| Compound | Symmetry | System | Method | Remark | Result |
|---|---|---|---|---|---|
| alpha-Ga2O3 | R-3c | Ti on Ga's site, charge +1, no free-carrier scattering, 1e20 defects/cm³, averaged over directions | PBEsol (partly with r2SCAN force constants) + T-matrix and Boltzmann transport | the same calculation in r2SCAN missed its lab check on dopants that give free carriers; the defect's scattering is probably a little low | lattice thermal conductivity at 300 K (with only the defect's force-constant change) 14.8 W/(m K) |
| Mo(110), with half a layer of O in threefold hollows (2×1) | - | reaction H2O → OH* + H* (dissociative adsorption), 1.12 nm² cell | r2SCAN+rVV10 | - | H-O distance at the transition state (a bond that the reaction breaks) 1.18 Å; lower bound on the transition state's imaginary frequency 976 cm-1 |
| gaseous IrBr(CO) | - | name: bromo(carbonyl)iridium | ωB97M-V//ωB97X-D3(BJ) | - | ground-state spin multiplicity 3 |
| free-standing rock-salt (Fm-3m) ZnO(110) slab with 16 cation layers | - | without adsorbed species | one-shot HSE06 on r2SCAN+rVV10 orbitals and geometries | not checked against measurements; the k-mesh can miss a band edge | ionisation energy (mean of both faces) 6.29 eV; electron affinity (mean of both faces) 4.41 eV; computed band gap (counting any surface states) 1.87 eV |
| AlN (wurtzite), Sb content 8.33% of cation sites | - | fully relaxed, single Al<sub>44</sub>Sb<sub>4</sub>N<sub>48</sub> SQS | r2SCAN | the same calculation in r2SCAN+rVV10 missed its lab check | electromechanical coupling kt² 1.4 % |
| gaseous Ni(CO)3(PH3) | - | name: tricarbonyl(phosphine)nickel | r2SCAN-D4//ωB97X-D3(BJ) | not checked against measurements; the double hybrid and the other functionals disagree | vertical ionization energy 8.36 eV; adiabatic ionization energy 8.20 eV |
| copper dialuminide | I4/mcm, no. 140 | sulfur hopping between interstitial positions, along the slowest direction, in the (001) plane | RPBE + harmonic transition-state theory on rescaled r2SCAN geometries and vibrations | not checked against measurements; most of the impurity would be trapped at vacancies, so a measured diffusivity would be lower | log10 of the diffusivity in m²/s (100 °C) -28.4; log10 of the diffusivity in m²/s (400 °C) -18.3; log10 of the diffusivity in m²/s (800 °C) -13.6; activation energy of diffusion (Arrhenius slope at 400 °C) 1.67 eV; log10 of the diffusion prefactor D0 in m²/s (400 °C) -5.8 |
| a-SiO<sub>2</sub> slab with 4.1 surface OH per nm² | - | reaction O-[C4H12NSi]* + Hf(MeCp)2Me(OMe) → O-Hf(MeCp)2(OMe)* + [C4H12NSi]Me (Hf(MeCp)2Me(OMe) = methoxo(methyl)bis(methylcyclopentadienyl)hafnium) at a full inhibitor layer of bis(dimethylamino)dimethylsilane (bound by SiMe2(NMe2)2 + H* → SiC4H12N* + C2H7N; 2.1 per nm²), simulation cell cross-section 1.45 nm² | ωB97M-V//r2SCAN+rVV10 | not checked against measurements; a higher saddle may lie on the way; an unconfirmed saddle; one patch of a glass that a learned potential made; the slab has a lower form | transition-state energy (relative to the separated reactants) 1.73 eV; activation barrier (from the adsorbed state) 2.79 eV |
| gaseous i-C4H10 | - | name: isobutane | ωB97M-V//ωB97X-D3(BJ) | - | change in the cation's energy on relaxing from the neutral's geometry -0.97 eV |
| reaction of the silicon oxynitride model cluster Si(NHSiH<sub>3</sub>)(OSiH<sub>3</sub>)(OH)-NHSiH<sub>3</sub> with aqueous OH⁻ to break the Si–N bond | - | microsolvated by 3 extra waters, 1 mol/L etchant, associative route | ωB97M-V/SMD//B3LYP-D4 | this method missed its lab check; in ωB97M-V/SMD it lies below a neighboring minimum, so is no barrier from that side | Gibbs energy of the third transition state relative to the separated reactants (Si-N breaks, 25 °C) 28.6 kJ/mol |
| interstitial hydrogen in amorphous indium zinc oxide (In:Zn = 1:1) | - | -1 charge state, OH with O bonded to In×2 (2.16/2.18 Å), d(H···O) = 1.74 Å to the next O | r2SCAN | a learned potential made the glass; this method's wavenumbers just missed their lab check | harmonic O-H stretch wavenumber 3312 cm-1; O-H bond length 0.986 Å; Bader charge of H 0.59 e |
| strontium–zirconium neutral-atom pair in isolation | - | most stable electronic state found, E = 0 for the dissociated atoms | scalar-relativistic MP2 | not checked against measurements | interaction energy (0.3 Å apart) 9495.0 eV; interaction energy (0.6 Å apart) 1264.7 eV; interaction energy (0.7 Å apart) 756.0 eV; interaction energy (0.8 Å apart) 480.3 eV; interaction energy (0.9 Å apart) 312.5 eV; interaction energy (1 Å apart) 205.3 eV |
| electron-induced heterolytic cleavage CHBrI<sub>2</sub> → CHBrI⁺ + I⁻ in the gas phase | - | - | CCSD(T)//ωB97X-D3(BJ) | not checked against measurements | thermochemical threshold energy at 0 K 6.84 eV |
| Cl-doped puckered SnSe monolayer, Cl on the Se sublattice, free-standing | - | - | HSE06 | such sites, shapes and spins missed their lab check | net spin moment (charge -2) 1 μB; distance from the Cl atom to its nearest neighbour, Sn (charge -2) 2.54 Å; height of the Cl atom above the sheet's outer atomic plane (charge -2) 2.54 Å; Bader charge of the Cl atom (charge -2) -0.72 e |
| a-InGaZnO<sub>4</sub> | - | O atom (bonded to 1 In, 2 Ga and 1 Zn; 3.86 Å from the defect) at an O vacancy holding one H (charge +1; as H on metal; the missing O was bonded to 2 Ga and 2 Zn; nearest metals Zn at 1.7 Å, Ga at 1.7 Å, Ga at 2.3 Å, Zn at 2.6 Å and Zn at 3.6 Å) | HSE06 on r2SCAN geometries | such values missed their lab check; a learned potential made the glass | quadrupole coupling C_Q of ¹⁷O 3.78 MHz |
| Ir(111) with 3.9 F per nm² on its terrace | - | etch step *IrF3 + *F → IrF4(g) (the Ir is an adatom, and takes F from the terrace), 1.02 nm² cell | r2SCAN+rVV10 | a structure isn't fully relaxed | zero-point correction to the activation barrier -0.02 eV |